compound  space group  theory  highest vibration at Γ, without the longitudinal shift [cm⁻¹]  lowest optical vibration [cm⁻¹]  frequency of La in step with its own copies [cm⁻¹]
LaCd2Zn2  I4/mmm, No. 139  r²SCAN  204  73  79